Computed values

1. amorphous InGaZnO4 of low density (5.24 g/cm³), Zn atom (bonded to 4 O; 2.62 Å from the defect) at an O vacancy holding one H (charge +1; as H on metal; the missing O was bonded to 2 Ga and 1 Zn; nearest metals Ga at 1.8 Å, Ga at 1.9 Å, Zn at 2.6 Å, Zn at 3.0 Å and Zn at 3.2 Å): r2SCAN meta-GGA (remark: not checked against measurements; a learned potential made the glass; without the cell's charged background, about 0.2 eV higher per unit of positive charge; with the core hole its sign may differ) initial-state Zn 1s core-level binding energy shift relative to the Zn average in the defect-free film 0.27 eV, Zn 1s BE shift (initial state only, same atom, defective minus pristine) 0.54 eV